rubidium barium cadmium oxide Rb2BaCd2O4 (space group C2/m, monoclinic) by PBEsol -> static dielectric constant ε_0 11.6